| Formula | Space group | Case | Functional | Remark | Result |
|---|---|---|---|---|---|
| Ga5N2PAs2 | R3m | (11-20) surface, 7.3 Å film | WC | doubtful: it includes the strain energy of another functional's geometry | E_surf 0.36 J m⁻² |
| Sc3Ru2Ir | P-3m1 | (10-10) face, slab thickness = 3.9 Å | HSEsol | - | computed energy band gap 0.00 eV |
| Hf2TiTaS2Te5Se | Pm | - | r2SCAN+D3(BJ) | - | average volume per atom 26.6 Å3/atom |
| Y3Au2Ga | P4/mmm | (110) face, slab thickness = 5.0 Å | DFT-PBEsol | - | vacuum work function 3.39 eV |
| FeCoPt | P-6m2 | - | rev-vdW-DF2+SOC | - | net magnetization 1.60 Bohr magnetons per atom |
| TaCo2B4 | Immm | - | PET-OMat-S (machine-learned potential) | - | average volume per atom 8.5 Å3/atom |
| Hf6MoAl | I4/mmm | (100) face, slab thickness = 4.5 Å | HSEsol | - | vacuum work function 4.15 eV |
| NaOsO3 | Pnma | (001) surface, 10.6 Å film | DFT-HSE06 | - | vacuum work function 4.77 eV |
| ScNi2Si | P63/mmc | neutral Si self-interstitial (Si_i), 32-atom cell, chemical potentials of the pure elements | DFT-HSE06 | doubtful: it includes the strain energy of another functional's geometry | E_f -0.06 eV |
| Al2Ge2O7 | C2/c | - | DFT-PBEsol | - | electron band mass 0.38 m_e |
| HfNb2Si2 | P4/mbm | (101) face, slab thickness = 10.8 Å | DFT-PBEsol | - | E_surf 2.83 J m⁻² |
| 9R-BaRuO3 | R-3m | S substitutional on O (SO) (site 2 of 2), 1 out of 18 | HSE03 | - | mean density of states in a window of roughly ±0.4 eV centred on EF 0.297 states/eV per atom |
| Pd8Si2P | C2/m | - | BLYP | - | mean density of states in a window of roughly ±0.4 eV centred on EF 0.331 states/eV per atom |
| AlAsO4 | P21 | (100) surface, 13.3 Å film | DFT (LDA) | doubtful: a missing or small moment may come from starting with too little spin, or none | vacuum work function 7.61 eV |
| Ir8Rh | - | (100)-cut slab, film thickness ~8 Å, {110}-oriented with respect to the parent cubic axes, Co in place of the outermost Ir | DFT-PBEsol | - | mean density of states in a window of roughly ±0.2 eV centred on EF 1.202 states/eV per atom; spin polarisation in the vicinity of the Fermi level -11.91 %; largest local spin magnetic moment μ_spin 1.948 Bohr magnetons |
| SrCu4As2 | P42/mnm | Zn substitutional on Cu (ZnCu), 1 out of 16 | DFT-r2SCAN | - | substitution energy E_sub -0.01 eV |